{"compound": "monoclinic ClO2SbSr", "space_group": "P21/m", "system": "(010) surface plane, 4.2 Å film", "method": "DFT-r2SCAN", "ionization potential (IP) [eV]": 6.0}
{"compound": "monoclinic As2Be", "space_group": "P21/c", "system": "(100) surface plane, 8.4 Å film", "method": "DFT-PBEsol", "ionization potential (IP) [eV]": 5.0}
{"compound": "SnPtS2Se2", "space_group": "Cm", "system": "sheet, 1 layer", "method": "rVV10", "remark": "doubtful", "ionization potential (IP) [eV]": 5.6}
{"compound": "GeRhTe3", "system": "sheet", "method": "DFT-r2SCAN", "ionization potential (IP) [eV]": 5.1}
{"compound": "B7N4P3", "space_group": "Cm", "system": "sheet, 2 layers", "method": "r²SCAN+D3(BJ)", "remark": "doubtful", "ionization potential (IP) [eV]": 4.4}
{"compound": "triclinic Sb2S3 (antimony trisulfide)", "space_group": "P-1", "system": "two-dimensional crystal, 1 layer", "method": "HSE06+D3", "ionization potential (IP) [eV]": 6.1}
{"compound": "orthorhombic H2KNiO5P", "space_group": "Pmn21", "system": "(100) surface plane, 8.3 Å film", "method": "DFT-r2SCAN", "ionization potential (IP) [eV]": 5.7}
{"compound": "orthorhombic CaLiSb", "space_group": "Pnma", "system": "(001) surface plane, 12.3 Å film", "method": "HSE12", "ionization potential (IP) [eV]": 3.0}
{"compound": "Sn2HgS3", "space_group": "I4/mmm", "system": "(110) surface, 11.5 Å film", "method": "r²SCAN+SOC", "ionization potential (IP) [eV]": 4.5}
{"compound": "tetragonal AuGaSe2", "space_group": "P42/m", "system": "(101) surface plane, 8.8 Å film", "method": "HSEsol", "ionization potential (IP) [eV]": 6.5}
{"compound": "monoclinic SeTeZn2", "space_group": "Cm", "system": "(010) surface plane, 4.1 Å film", "method": "DFT (LDA)", "ionization potential (IP) [eV]": 5.7}
{"compound": "2H-cadmium iodide", "system": "two-dimensional crystal, 4 layers", "method": "rev-vdW-DF2", "ionization potential (IP) [eV]": 6.4}